DFT results

Task: estimate the r2SCAN ΔSCF on r2SCAN+rVV10 geometries result for a C atom (in C6H18N3Ti; bonded to 3 H and N; one of 6 alike) of the adsorbed product of the step Ti(NMe2)4 → Ti(NMe2)3* + NMe2* on Ge(100)-p(2×2) (clean, buckled dimers) (adsorbed at a surface density of 0.78 × 10¹⁴ per cm²) (remark: its lab check passed, but had no case like this; the product may have lower forms).
Answer: C 1s BE (vs. E_vac of the adsorbate-free surface, one-point calibration to experiment) 290.65 eV

Q: What does PBEsol on HSE06 geometries give for Ag incorporated on the Zn sublattice neighboring H in an interstitial position in B4 ZnO (charge +1, spin 1/2, about Cs symmetry, nucleus: Ag with 3 O at 2.02 to 2.17 Å and 1 H at 2.05 Å, part of the defect and with the most spin) (remark: sensitive to the k-mesh)?
A: The net spin within the atom's Voronoi cell is 0.283 electrons.

Task: estimate the DFT (r2SCAN) result for Ho-doped polar orthorhombic HfO₂ (Pca2₁) with Ho on 12.5% of cation sites and charge-compensating vacancies on 3.12% of O sites (σ = 0, single SQS configuration, Hf₂₈Ho₄O₆₂) (remark: not checked against measurements; 4f levels left out).
Answer: calculated E_gap (counting any defect levels) 4.3 eV

Task: estimate the transition-state theory on r2SCAN+rVV10 result for a single Pd adatom at a B step (with a triangular microfacet) of Au(111) (remark: this method missed its lab check on barriers).
Answer: downhill hop rate across the step edge, per path, 25 °C 36 s⁻¹, downhill hop rate across the step edge, per path, 100 °C 5400 s⁻¹, downhill hop rate across the step edge, per path, 250 °C 1.6e+06 s⁻¹ and downhill hop rate across the step edge, per path, 400 °C 3.8e+07 s⁻¹

Task: estimate the DFT (r2SCAN) result for a Zn atom (bonded to 4 O; 3.29 Å from the defect) at an O vacancy holding one H (charge +1; as H on metal; the missing O was bonded to 1 In, 2 Ga and 1 Zn; nearest metals Ga at 1.8 Å, In at 2.0 Å, Ga at 2.6 Å, Zn at 3.1 Å and Ga at 3.2 Å) in amorphous indium gallium zinc oxide with an atomic ratio of In:Ga:Zn = 3:2:1 (remark: such values missed their lab check; a learned potential made the glass).
Answer: zinc-67 quadrupolar coupling C_Q 26.5 MHz and electric field gradient asymmetry parameter 0.51

Task: estimate the r2SCAN+rVV10//rev-vdW-DF2 result for the reaction CoCp2(g) + 10/3 SiH2Cl2(g) → CoSi2(s) + 2/3 CpH(g) + 4/3 SiHCl3(g) + 10/3 C2H2(g) + H2(g) + 8/3 HCl(g) (remark: this method missed its lab check, putting depositions too far uphill).
Answer: electronic energy of reaction 7.61 eV, ΔrG at 200 °C, pi = 1 bar for every gas 4.18 eV, ΔrG at 300 °C, pi = 1 bar for every gas 3.53 eV and ΔrG at 400 °C, pi = 1 bar for every gas 2.87 eV

Q: What does harmonic transition-state theory on RPBE//rev-vdW-DF2 give for MoCl₅* → MoCl₄* + Cl* on Mo(110) precovered with 5.3 CO/nm² (simulation cell of 1.12 nm² in the surface plane) (remark: any barrier to entering the layer is left out; may be too fast, as any rise to the separated fragments isn't counted)?
A: The log10 of the reactive sticking probability at 300 °C, assuming no blocking by the layer is 0.0.

Q: What does harmonic transition-state theory on r2SCAN+rVV10//rev-vdW-DF2 give for the decomposition of AlH(CH₃)₂* to AlH(CH₃)* + CH₃* on CH₂CHCH₂-covered Al/Rh-terminated RhAl(110) at 3.0 CH₂CHCH₂/nm² (simulation cell of 1.01 nm² in the surface plane) (remark: the same calculation in rev-vdW-DF2 missed its lab check on clean surfaces' barriers; the saddle has no imaginary mode on a rigid slab)?
A: The log10 kf(200 °C) in s⁻¹ is 2.4, the log10 kf(300 °C) in s⁻¹ is 4.1, the log10 kf(400 °C) in s⁻¹ is 5.4, the log10 of the backward rate constant in site⁻¹ s⁻¹ at 300 °C and unit coverages is 3.6 and the log10 of the reactive sticking probability at 300 °C, assuming no blocking by the layer is 0.0.

Q: What does r2SCAN with half a core hole give for an O atom (neighbours Ga at 1.82 Å (which has 4 O), Zn at 2.04 Å (4 O), In at 2.07 Å (5 O)) in amorphous indium gallium zinc oxide with an atomic ratio of In:Ga:Zn = 1:3:2 (defect-free quenched configuration #7, spectral broadening 1 eV, measured ZnO peak used as the energy calibration standard) (remark: not checked against measurements; a learned potential made the glass)?
A: The O K-edge XANES peak height (absolute cross section, peak 1 of 4) is 0.80 Mb, the O K-edge XANES peak height (absolute cross section, 2nd of 4 peaks) is 0.94 Mb, the O K-edge absorption cross section at the 3rd of 4 peaks is 0.99 Mb and the O K-edge absorption cross section at the 4th of 4 peaks is 0.48 Mb.

Task: estimate the r2SCAN-D4/SMD//B3LYP-D4 result for the Si-Si bond-breaking attack of HF₂⁻(aq) on the Si(SiH₃)F₂-SiH₃ cluster model of silicon (1 extra explicit H2O, 1 M etchant, associative mechanism) (remark: this method missed its lab check; the change with temperature is unreliable; with so few waters the barrier may be far off).
Answer: log10 of the Eyring rate constant per bond (s⁻¹) at 80 °C and 1 M etchant 4.0

Q: What does DFT (r2SCAN) give for Ni migration by the interstitial mechanism in HfB2 (space group P6/mmm) (remark: not checked against measurements)?
A: The migration energy in the (001) plane is 1.95 eV, the migration energy for three-dimensional diffusion is 2.38 eV, the energy of the true interstitial relative to the lowest-energy configuration, in which it occupies a host site is 1.84 eV and the Em for the direct interstitial mechanism, solute never residing on a host site is 0.12 eV.

Task: estimate the LAK on r2SCAN geometries result for InAlP2 (P-4m2) with Mg on 3.12% of the In sites (3.4×10²⁰ cm⁻³) (ordered alloy, periodic array of neutral dopants, at the undoped r2SCAN lattice, no spin-orbit coupling) (remark: not checked against measurements).
Answer: Ω_cell × rms hole–dopant matrix element Mkk′ for k and k′ 0.48 Å⁻¹ apart at 0.17 eV from the band edge 92 eV Å³

Task: estimate the r2SCAN molecular dynamics result for one impact of a neutral 15 eV Ar atom on F-bearing amorphous Al₂O₃, rearranged (incident along the surface normal, impact point 0.1 Å from the centre of the widest gap among the topmost atoms, path 0.39 Å from Al at 1.4 Å below the top and 1.55 Å from O at 0.9 Å below the top, substrate at 0 K, depths relative to the highest host atom, positive downward) (remark: one trajectory, not a mean; a learned potential made the glass).
Answer: slab kinetic energy at 71.8 fs 5.41 eV, slab kinetic energy at 92.3 fs 4.75 eV, slab kinetic energy at 114.8 fs 5.62 eV, slab kinetic energy at 154.9 fs 5.29 eV and slab kinetic energy at 196.8 fs 5.03 eV

Task: estimate the transition-state theory on r2SCAN+rVV10 result for one Xe atom in amorphous SiBCN with 8% H (modelled as Si28B24N54C8H10) (at one cell's bottleneck, in a ring of 5 Si, 2 B, 2 C and 5 N atoms, centred 1.78 Å from the nearest atom of the undisturbed glass, closest contact Xe to B 2.46 Å) (remark: not checked against measurements; the glass is a bond-switching model; uncertain by an order of magnitude or more; a real film may be far more permeable).
Answer: cell-specific log10 permeability (mol/(m s Pa), dilute gas, T = 25 °C) -66.9, cell-specific log10 permeability (mol/(m s Pa), dilute gas, T = 200 °C) -47.6 and cell-specific log10 permeability (mol/(m s Pa), dilute gas, T = 400 °C) -37.8

Q: What does r2SCAN+rVV10 give for the etch step CF3I(g) → CF3 (on 1 O and 1 Ti) + I (on 1 Ti) (CF3I breaking its C-I bond) on bare (101) surface of anatase TiO₂ (periodic slab with a lateral area of 1.16 nm²) (remark: charges from the smooth valence density)?
A: The q_Bader(reacting Ti) at the TS is 2.28 e, the q_Bader(reacting O) at the TS is -1.02 e, the q_Bader(reacting C) at the TS is 2.22 e and the q_Bader(reacting I) at the TS is -0.33 e.

Task: estimate the RPBE result for an ordered alloy with Os on 1 of 16 Ru sites in Ru (space group P63/mmc) (neutral Ru15Os cell of symmetry P-6m2, in tension along [0001], other stresses relaxed) (remark: not checked against measurements; earlier instabilities weren't tested; the pure host has one before its peak).
Answer: theoretical tensile strength, taken at the first true-stress peak 39.3 GPa and nominal tensile strain at the stress maximum 10.5 %